r2SCAN on HSE06 geometries gives a Si–H defect pair (Si_Al–H_i) in α-Al2O3 (space group R-3c, no. 167) (charge -1, spin 1/2, about C3 symmetry, nucleus: Al with 6 O at 1.84 to 1.98 Å, 3.2 Å from the atom with the most spin, mean of 3 alike) (remark: the sign means little, as η is near 1) a quadrupole coupling eQVzz/h of ²⁷Al of 1.90 MHz.